First-principles data

| crystal | case | functional | remark | Gibbs energy of reaction at 100 °C and 1 bar [kJ/mol] | Gibbs energy of reaction at 200 °C and 1 bar [kJ/mol] | Gibbs energy of reaction at 300 °C and 1 bar [kJ/mol] | Gibbs energy of reaction at 400 °C and 1 bar [kJ/mol] |
|---|---|---|---|---|---|---|---|
| gas-phase reaction MoCl5 + Si(OCH3)(OSiH3)3 → Mo(CH3O)Cl4 + SiCl(OSiH3)3 | second reactant: a molecular model of a methoxy group; surface modeled: silica | ωB97M-V//ωB97X-D3(BJ) | not checked against measurements | -30.7 | -30.9 | -31.2 | -31.4 |